DFT results

Calculations on the reaction NH3* → NH2* + H* on Ru(0001) precovered with 1.9 chd per nm² (1.59 nm² cell, chd: 1,3-cyclohexadiene) with optB88-vdW//rev-vdW-DF2 (remark: the same calculation in rev-vdW-DF2 missed its lab check on clean surfaces' barriers) yield an activation barrier from the adsorbed reactant of 1.12 eV and a reverse activation barrier from the separately adsorbed products of 1.36 eV.